Pca21-phase ZrO2 with Nb on 12.5% and vacancies on 3.12% of the cation sites, the vacancies compensating the dopant charge (zero pressure, one Zr27Nb4O64 SQS) was studied in DFT-PBEsol (remark: not checked against measurements), where its tr(ε_∞)/3 equals 5.66.
P42/nmc-phase Hf0.5Zr0.5O2 with 6.25% Al cation substitution, charge-compensated by vacancies on 1.56% of O sites, plus uncompensated vacancies on another 3.12% of O sites (zero pressure, one Hf15Zr15Al2O61 SQS) was studied in DFT-PBEsol (remark: not checked against measurements; the cell is held, and may deform if free), where its tr(ε_∞)/3 equals 5.70.
Within DFT-PBEsol, Te-doped monoclinic Hf0.5Zr0.5O2 (P21/c) with 3.12% of cation sites substituted (zero pressure, one Zr16Hf15TeO64 SQS) (remark: not checked against measurements) is found to have a tr(ε_∞)/3 of 5.21.
Within DFT (LDA), polar orthorhombic (Pca21) ZrO2 with Gd on 12.5% of the cation sites, Ge on 6.25% of the cation sites and compensating vacancies on 3.12% of the O sites (stress-free, one quasi-random Zr26Gd4Ge2O62 cell) (remark: not checked against measurements; the polar phase is strongly distorted) is found to have a tr(ε_∞)/3 of 5.26.
the polar Pca2₁ phase of Hf0.5Zr0.5O2 with 12.5 cat.% Ga and compensating vacancies on 3.12% of O sites (zero pressure, one Hf14Zr14Ga4O62 SQS) was studied in r2SCAN+rVV10 (remark: not checked against measurements), where its tr(ε_∞)/3 equals 4.73.
P42/nmc-phase ZrO2 with 6.25% Sc cation substitution, charge-compensated by vacancies on 1.56% of O sites, plus uncompensated vacancies on another 1.56% of O sites (zero pressure, one Zr30Sc2O62 SQS) was studied in DFT-PBEsol (remark: not checked against measurements), where its tr(ε_∞)/3 equals 5.79.
polar orthorhombic (Pca21) Hf0.5Zr0.5O2 with Ni on 6.25% of the cation sites and compensating vacancies on 3.12% of the O sites (stress-free, one quasi-random Hf15Zr15Ni2O62 cell) was studied in DFT-PBEsol (remark: not checked against measurements), where its tr(ε_∞)/3 equals 5.37.
Within DFT-PBEsol, t-Hf0.5Zr0.5O2 (P42/nmc) with 3.12% N on the anion sites and 1.56% compensating O vacancies (per O site) (ε_xx = ε_yy = 0% referred to the polar phase's (001) plane, this phase's own lowest-energy orientation, one SQS realization, Hf16Zr16O61N2) (remark: not checked against measurements; the tetragonal cell is distorted, and is tetragonal only on average) is found to have a tr(ε_∞)/3 of 5.43.